[DFT-r2SCAN] tetragonal Pt5SnBi (I4/mmm, No. 139): net magnetic moment μ = 0.00 μ_B/atom
[r²SCAN+U] orthorhombic Li4Fe3CrO8 (Pmma, No. 51): net magnetic moment μ = 0.75 μ_B/atom
[DFT-HSE06] trigonal Ba2La3Ti3NbO15 (P3c1, No. 158): net magnetic moment μ = 0.00 μ_B/atom
[r²SCAN+rVV10] monoclinic Zr8TiNbZn2Sb4 (C2, No. 5) (remark: the magnetic order is undecided): net magnetic moment μ = 0.00 μ_B/atom
[r²SCAN+rVV10] AgGa7Se8 (P-3m1): net magnetic moment μ = 0.00 μ_B/atom
[r²SCAN+U] rhombohedral MgNiTi3O8 (R-3m, No. 166): net magnetic moment μ = 0.00 μ_B/atom
[r²SCAN+rVV10] monoclinic SrLaO (C2/m, No. 12) (remark: the magnetic order is undecided): net magnetic moment μ = 0.00 μ_B/atom
[DFT-r2SCAN] orthorhombic ScHfCo6B4 (Pmmm, No. 47) (remark: the magnetic order is undecided): net magnetic moment μ = 0.01 μ_B/atom
[DFT-r2SCAN] cubic Na3Ga3Te2O12 (Ia-3d, No. 230): net magnetic moment μ = 0.00 μ_B/atom
[DFT-PBEsol] hexagonal Sc5Al3 (P6_3/mcm, No. 193): net magnetic moment μ = 0.00 μ_B/atom
[r²SCAN+U+rVV10] rhombohedral Li2NiO2 (R-3m, No. 166) (remark: the magnetic order is undecided): net magnetic moment μ = 0.08 μ_B/atom
[DFT-r2SCAN] trigonal TlTi2TaS6 (P-31m, No. 162): net magnetic moment μ = 0.00 μ_B/atom
[r²SCAN+rVV10] tetragonal K2Zn(N3)N (P4/mmm, No. 123): net magnetic moment μ = 0.00 μ_B/atom
[DFT-r2SCAN] triclinic LiAl2SiB3O10 (P-1, No. 2): net magnetic moment μ = 0.00 μ_B/atom
[r²SCAN+D4] orthorhombic BiCu2SbSe2S2 (Pmn2_1, No. 31): net magnetic moment μ = 0.00 μ_B/atom
[r²SCANh] Gd2Si2O7 (C2/m): net magnetic moment μ = 0.00 μ_B/atom